First-principles data

PET-MAD-S 1.6 (machine-learned potential) predicts that rhombohedral GaCuPCl (space group R3m, rhombohedral) (+1.5% [0001] uniaxial strain) has a minimum optical phonon frequency ω_min at the Γ point (imaginary modes negative) of 43.23 cm-1.
DFT (PBEsol) predicts that an ultrathin sheet of Sr3SO6 has a calculated bandgap of 2.6 eV.
optB88-vdW gives HfSSe (space group P3m1) (at 2 GPa) a calculated minimum direct band gap of 1.495 eV.
PBE+U gives orthorhombic ReEu2TmC7 (space group Cmcm, orthorhombic) a ΔH_f of 0.6 eV per atom.